Simulation summary

Calculations on substitutional boron on the carbon site adjacent to substitutional magnesium on the silicon site in 4H-carborundum (space group P63mc) (4H polytype, charge -2, spin 1/2, on the quasi-cubic site of C and the quasi-cubic site of Si, about C3v symmetry, nucleus: C with 4 Si at 1.86 to 1.92 Å, 2.95 Å from the atom with the most spin, mean of 3 alike) with PBEsol on HSE06 geometries yield an isotropic ¹³C hyperfine coupling a of 26.0 MHz, an axial ¹³C hyperfine coupling b (A∥ = a + 2b) of 3.92 MHz and a net spin on the atom (in its Voronoi cell) of 0.042 electrons.
With HSE06, we obtain for a substitutional boron impurity adjacent to a substitutional sulfur impurity in cubic diamond (carbon) (charge 0, spin 1/2, about Cs symmetry, nucleus: C with 3 C at 1.50 to 1.55 Å and 1 S at 1.70 Å, 1.7 Å from the atom with the most spin, mean of 2 alike) an isotropic ¹³C hyperfine coupling a of 110 MHz, an axial ¹³C hyperfine coupling b (A∥ = a + 2b) of 10.3 MHz, a net spin on the atom (in its Voronoi cell) of 0.106 electrons, a net s spin on the atom (in its PAW sphere) of 0.015 electrons and a net p spin on the atom (in its PAW sphere) of 0.048 electrons.